| formula | symmetry | case | theory | remark | substitution energy [eV] |
|---|---|---|---|---|---|
| Ga8Te3Se4S | P1 | point defect P_Se (site 3 of 4), 1/8 substitution | rVV10 | doubtful | 1.1 |